First-principles data

| crystal | functional | remark | log10 of the backward rate constant in site⁻¹ s⁻¹ at 300 °C and unit coverages |
|---|---|---|---|
| reaction CH3OH* + F* → CH3O* + HF* on the Mo(110) surface | harmonic transition-state theory on optB88-vdW//rev-vdW-DF2 | the same calculation in rev-vdW-DF2 missed its lab check on barriers | 9.8 |